Computed values

At the HSE06 ΔSCF on r2SCAN+rVV10 geometries level, a Zr atom (bonded to 4 N, and to As of the surface) of intact adsorbed Zr(NMe2)4 on bare (110) face of GaAs (surface coverage 0.74 nm⁻²) (remark: not checked against measurements; less sure, as electrons probably drifted into a level that the hole pulls down; less sure for a transition metal in a compound) shows a Zr 3d5/2 chemical shift relative to Zr bonded to 4 N in gaseous Zr(N(CH3)2)4 of 0.67 eV.

According to PBEsol + non-self-consistent spin-orbit coupling on rescaled r2SCAN geometries, a freestanding 2.08-nm-thick (0001)-oriented thin film of trigonal Al3Pt2 in No. 164 (20 atomic planes, Al termination top and bottom, bulk-truncated d_12(Al–Pt) = 0.97 Å, 300 K, I ∥ [1-100]) (remark: not checked against measurements) has a Sharvin conductance per unit width with E_F shifted by -0.2 eV of 13.9 G₀/nm, a Sharvin conductance per unit width with E_F shifted by -0.1 eV of 13.0 G₀/nm, a Sharvin conductance per unit width with E_F shifted by +0.1 eV of 11.3 G₀/nm and a Sharvin conductance per unit width with E_F shifted by +0.2 eV of 10.8 G₀/nm.

According to r2SCAN+rVV10, the band of the in-plane vibration of H bonded to three W (mixed with the up-and-down vibration of H bonded to three W; the higher in wavenumber of 2 such; one mode per cell) at the reacting site after the step EtSH → SEt* + H* (EtSH dissociates at a bond to H) on bare tungsten (110) substrate (simulation cell of 1.1 nm²) (remark: not checked against measurements; the product may have lower forms) has an I_IR per cell (E ⊥ surface) of 0.1 km/mol.

At the DFT (PBEsol) level, W5Si3 in I4/mcm (W5Si3-type structure, in shear on (010) along [001], other stresses relaxed) (remark: not checked against measurements) shows an engineering shear strain γ at the ideal shear strength of 22.5 %.

According to r2SCAN meta-GGA, Mn diffusion along the coincidence interface of Cu(111) with C-terminated 3C-SiC(-1-1-1) (13:9 coincidence cell, rotation angle 13.9°, SiC strained by -1.4% and -1.4%) (remark: this method missed its lab check; an idealized interface) has an energy of substitutional Mn above the most favourable Mn configuration there of 0.00 eV and an energy of substitutional Mn paired with an Cu-site vacancy, relative to the lowest-energy Mn state there of 0.43 eV.

At the r2SCAN+rVV10 level, an unsupported (111) nanosheet comprising 6 cationic layers of orthorhombic Pca21-ZrO2 (polar axis c, with 1 × (OH⁻ added on the positive face and H⁺ added on the negative face), doped with 1 Al for Zr and 1 interstitial H per 46 Å² cell, dopants in the middle layers) (remark: not checked against measurements) shows an Al doping energy ΔE with uptake of corundum Al2O3 and H2O and release of m-ZrO2 of 0.973 eV per Al.

At the ωB97M-V//ωB97X-D3(BJ) level, the vapor-phase conversion of PtF6 and SiH2I2 into PtF5I and SiH2FI by exchange of ligands (remark: not checked against measurements; DFT didn't confirm the whole path; strong spin-orbit coupling is left out) shows an enthalpy of the activated complex at 298 K relative to the separated-reactant asymptote (triplet route, elementary step 2 of 2) of -229.2 kJ/mol.

At the DFT (PBEsol) level, the band of the skeletal bend at CH bonded to two C and Mg (mixed with the bend of CH bonded to two C and Mg; the higher in wavenumber of 2 such; 2 modes per cell) at the reacting site after the step O-SiMe3* + MgCp2 → O-Mg(C5H5)* + Si(C5H5)Me3 (earlier: SiMe3(NMe2) binds at O-H and loses NMe2 as HNMe2) on α-cristobalite SiO2(101) with a single-silanol density of 4.9 nm⁻² (simulation cell of 1.6 nm²) (remark: such values missed their lab check in r2SCAN+rVV10; the product may have lower forms) shows an ω_harm (intensity-weighted mean) of 833 cm-1.

According to optB88-vdW//rev-vdW-DF2, *H2O → *OH + *H on Mo(110) predosed with chlorine to 8.9 atoms nm⁻² (A = 1.12 nm²) (remark: the same calculation in rev-vdW-DF2 missed its lab check on clean surfaces' barriers; the layer rearranges into a higher form than its reference, and a lower one may exist; the barrier may be too high, as the path starts above the reactants' lowest state) has a reverse barrier height, E_b,rev, from products at infinite separation on the surface of 1.80 eV.

According to HSE06 hybrid DFT, a •N≡Ga3 dangling bond with an added F, near the interface of SiO2 on polar-face GaN (interface 2 (SiO2 on N-polar GaN(000-1)), 1.0 Å into the GaN) (remark: one site in one model; the site was built around H, so may be tight; a lower structure may be missing; not checked against measurements) has an E_bind of F (isolated-atom reference, positive = stable against loss of the atom), same charge 0 with and without the atom of 2.00 eV, a binding energy of F in the p-type limit (E_F at the GaN VBM, free-atom reference, positive if bound) of 2.00 eV and a BE w.r.t. free F atom (positive = bound, midgap E_F in GaN) of 2.00 eV.

At the HSE06 ΔSCF on r2SCAN geometries level, nitrogen incorporated on the oxygen sublattice next to calcium incorporated on the hafnium sublattice in monoclinic HfO2 in No. 14 (charge +3, on the O site with 3 Hf at 2.04 to 2.14 Å, atom: N with 3 O at 1.40 to 1.46 Å and 3 Hf at 2.61 to 2.69 Å, part of the defect) (remark: such values missed their lab check) shows a N 1s core-level binding energy shift relative to substitutional N on the O site in charge state -1 of 9.45 eV.

At the r2SCAN meta-GGA level, an interstitial hydrogen atom next to tantalum incorporated on the hafnium sublattice in HfO4Zr in No. 7 (total magnetization (μB): 0 for q = +2, 1 for q = +1) (remark: one charge is never the lowest (negative U); the pair isn't bound at some charges; such values missed their lab check) shows a relaxation energy in charge state +2, from the equilibrium geometry of charge state +1 of 0.82 eV, a Huang–Rhys factor on the q = +2 potential energy surface, starting from the q = +1 structure of 15, an effective vibrational energy ħΩ of the charge +2 state along the +2/+1 configuration coordinate of 45 meV and an effective vibrational energy ħΩ of the charge +1 state along the +2/+1 configuration coordinate of 41 meV.